First-principles data

- Si(100)-(2×1) surface made up of H–Si–Si–NH2 dimers with all NH2 groups on one side of the row, band of the wag of CH2 bonded to C and N (mixed with the umbrella of CH3 bonded to C; 3 modes per cell) at the reacting site after the step N-H* + Hf(NEtMe)4 → N-Hf(NEtMe)3* + HNEtMe, 1.2 nm² cell: r2SCAN+rVV10 (remark: the product may have lower forms) harmonic wavenumber of the band's lowest mode 1361 cm-1, harmonic wavenumber of the band's highest mode 1381 cm-1
- α-cristobalite SiO2(101) with 4.9 single silanols per nm², band of the rock of CH3 bonded to Si (the highest in wavenumber of 3 such; 3 modes per cell) at the reacting site before the step O-SiMe3* + MoO2Cl2 → O-MoO2Cl* + SiMe3Cl (earlier: SiMe3(NMe2) binds at O-H and loses NMe2 as HNMe2), 1.6 nm² cell: r2SCAN+rVV10 (remark: such values missed their lab check in r2SCAN+rVV10) harmonic wavenumber of the band's lowest mode 852 cm-1, harmonic wavenumber of the band's highest mode 875 cm-1, harmonic wavenumber (as seen by a field normal to the surface) 875 cm-1, harmonic wavenumber (as seen by a field parallel to the surface) 855 cm-1
- clean InAs(110) slab, band of the rock of CH3 bonded to Si (mixed with the antisymmetric Si-C stretch of CH3 bonded to Si; the 3rd highest in wavenumber of 3 such; 2 modes per cell) at the reacting site after the step SiMe3(NMe2) → SiMe3* + NMe2*, 1.6 nm² cell: r2SCAN+rVV10 (remark: the product may have lower forms) harmonic wavenumber of the band's lowest mode 685 cm-1, harmonic wavenumber of the band's highest mode 705 cm-1
- diamond(111), with one H on each top C atom, band of the umbrella of CH3 bonded to N (mixed with the antisymmetric deformation of CH3 bonded to N; 6 modes per cell) at the reacting site after the step C-H* + Hf(NMe2)4 → C-Hf(NMe2)3* + HNMe2, 0.9 nm² cell: r2SCAN+rVV10 (remark: the product may have lower forms) harmonic wavenumber of the band's lowest mode 1416 cm-1, harmonic wavenumber of the band's highest mode 1453 cm-1